compound & space group & method & remark & ΔH_f [eV/atom] \\
\hline
Sr2Pd4Si3 & I-4m2 & DFT-PBEsol & - & -0.69 \\
Ag2CdPd4 & #71 & DFT-HSE06 & - & -0.26 \\
Cd2CsNaSb2 & #164 & DFT-HSE06 & doubtful: it includes the strain energy of another functional's geometry & -0.43 \\
Bi3Ca8O2Sb & #38 & MACE-MPA-0 (machine-learned potential) & - & -1.58 \\
TaNb2W5 & Amm2 & PET-MAD-S 1.6 (machine-learned potential) & - & -0.05 \\
CaPdSr3 & #107 & DFT-r2SCAN & - & -0.29 \\
Mo8Ni & #139 & OFR2 & doubtful: it includes the strain energy of another functional's geometry & 0.11 \\
CaLiP & #194 & PET-OMat-S (machine-learned potential) & - & -1.02 \\